Simulation summary

Crystal & System & Theory & Remark & EB(O 1s) (adsorbate-free surface E_vac = 0, calibrated to one experimental line) [eV] & O 1s core-level shift with respect to the substrate line [eV] \\
\hline
OH-terminated amorphous SiO₂ (4.1 OH nm⁻²) & surface O atom (bonded to Si, and to Hf of the adsorbate; 0.5 Å below the adsorbate-free surface's top heavy atom) beside the adsorbed product of the step (O)2HfCl2* + H2O → (O)2HfCl(OH)* + HCl (earlier: HfCl4 binds at O-H and loses Cl as HCl, then the grafted group loses Cl as HCl to another O-H), θ = 0.69 nm⁻² & PBEsol ΔSCF on r2SCAN+rVV10 geometries & its lab check passed, but had no case like this; one small patch, and a learned potential made the glass; the surface is metastable, as it has a lower form; the product may have lower forms & 537.10 & -1.06 \\